Within harmonic transition-state theory on r2SCAN+rVV10//rev-vdW-DF2, the reaction Mo(acac)* → Mo(CH3C(O)CC(CH3)O)* + H* on Mo(110) (acac: acetylacetonate) (remark: the same calculation in rev-vdW-DF2 missed its lab check on barriers) is found to have a base-10 logarithm of the forward reaction rate constant in s⁻¹ at 200 °C of 8.0, a base-10 logarithm of the forward reaction rate constant in s⁻¹ at 300 °C of 8.9, a base-10 logarithm of the forward reaction rate constant in s⁻¹ at 400 °C of 9.6 and a log10 k_b (s⁻¹ per site, unit coverages) at 300 °C of 4.1. RuO(C2H5)F3* → RuOF3* + C2H5* on Ru(0001) was studied in harmonic transition-state theory on rev-vdW-DF2 (remark: this method missed its lab check on barriers; further bonds break past the saddle), where its base-10 logarithm of the forward reaction rate constant in s⁻¹ at 200 °C equals 7.2, its base-10 logarithm of the forward reaction rate constant in s⁻¹ at 300 °C equals 8.3, its base-10 logarithm of the forward reaction rate constant in s⁻¹ at 400 °C equals 9.0 and its log10 k_b (s⁻¹ per site, unit coverages) at 300 °C equals 6.4.